Computed values

[HSE06] wurtzite GaAs in P63mc, In substituting for Ga, 1 in 18: calculated maximum bandgap in the neighbourhood of the Fermi energy = 1.258 eV, calculated energy separation between the highest filled and lowest empty states = 1.258 eV; vs lab value: undoped GaAs (cubic, F-43m): band gap = 1.4 eV (298 K)
[HSE06] ordered MoS0.5Se1.5, chlorine replacing selenium (site 2 of 3) in a sheet, substituted fraction x = 1/18: calculated energy separation between the highest filled and lowest empty states = 0.000 eV
[OFR2] tetragonal Ra2LaMoO6 in I4/mmm, sulfur replacing oxygen, substituted fraction x = 1/18: mean density of states in a window of roughly ±0.4 eV centred on E_F = 0.413 states/eV per atom
[HSE06+D3(BJ)] Ta6S11Br in P31m, middle pair: mean density of states in a window of roughly ±0.4 eV centred on E_F = 0.434 states/eV per atom
[r²SCAN] tetragonal Y2Pt3AuGa4 in P-4m2, neutral platinum-site vacancy (4-fold site), simulation box of 30 atoms: mean density of states in a window of roughly ±0.4 eV centred on E_F = 0.491 states/eV per atom
[r2SCAN-L] tetragonal MgAuCu2 in P4/mmm, neutral nitrogen interstitial, 32-site supercell, all Δμ = 0 relative to the elemental phases (remark: doubtful: it includes the strain energy of another functional's geometry): E_form = 0.53 eV
[r2SCAN+rVV10] rhombohedral NbV3Te8 in R-3m, ultrathin sheet, 1L nanosheet: energy of cleavage = 0.35 J m-2
[PBEsol+DMFT] triclinic VTeSe4 in P-1: largest paramagnetic-state d-shell local moment at long times = 0.222 μ_B, max. instantaneous d moment = 1.824 μ_B, quasiparticle mass enhancement factor m*/m_b = 1.115
[r²SCAN] hexagonal Ba2AgAuAs2 in P-6m2: unit-cell edge length a = 4.598 Å, c = 9.071 Å
[LDA] monoclinic W4SiSe7 in Cm, pair in the far arrangement (remark: doubtful: it includes the strain energy of another functional's geometry): pair interaction energy (negative = attractive) = -0.245 eV
[r2SCAN+rVV10] rhombohedral Mo3Co3Al2(10-10) slab in R32, film 10.0 angstroms in thickness: mean density of states in a window of roughly ±0.2 eV centred on E_F = 0.920 states/eV per atom
[LDA] wurtzite ZnSe in P63mc, Ta substituting for Zn, 1 in 24 (remark: doubtful: the moment doesn't fit the electron count, so bands are partly filled on this k-mesh): total magnetization of the cell = 1.398 μ_B, highest spin moment of any atom = 0.804 μ_B
[PET-OMat-S (machine-learned potential)] Ti3Co5Al2 in P4/mmm, (110) surface, 6.2 Å film: surface energy σ = 1.90 J m-2
[HSE06] monoclinic TiO in Pm, sulfur replacing oxygen (site 1 of 9), substituted fraction x = 1/18: mean density of states in a window of roughly ±0.4 eV centred on E_F = 0.143 states/eV per atom
[r²SCAN] tetragonal MnFe3(110) slab in P4/mmm, film 5.9 angstroms in thickness: total magnetic moment per atom = 2.88 μB per atom
[r2SCAN+SOC] cubic ordered W0.375Mo0.625 in Im-3m: mean density of states in a window of roughly ±0.4 eV centred on E_F = 0.519 states/eV per atom